Calculated properties

crystal; case; theory; remark; result
substrate-free HfO₂ film with a thickness of 8 cation layers, cut parallel to the (110) plane of the polar Pca21 crystal; polar axis: c, supercell: 2x1, adsorbates: none; one-shot HSE06 on r2SCAN+rVV10 orbitals and geometries; "this method missed its lab check; the k-mesh can miss a band edge"; mean bulk-based ionization potential (IP) of the top and bottom surfaces 7.00 eV
a free-standing (010) film of 7 cation layers cut from polar orthorhombic (Pca21) Hf0.5Zr0.5O2; polar axis c, Hf and Zr in alternate planes, bare; one-shot HSE06 on r2SCAN+rVV10 orbitals and geometries; "this method missed its lab check; the k-mesh can miss a band edge"; "ionisation energy from the bulk band edge (face with the higher vacuum level) 8.53 eV; ionization energy from the bulk VBM at the surface with the lower vacuum level 8.46 eV"
free-standing (011) slab of monoclinic (P21/c) ZrO₂ with 8 cation layers; after adsorption of 3 HCl per 38 Å² on each of the two surfaces; one-shot HSE06 on r2SCAN+rVV10 orbitals and geometries; "this method missed its lab check; sensitive to the arrangement of H; the k-mesh can miss a band edge"; mean bulk-based ionization potential (IP) of the top and bottom surfaces 8.75 eV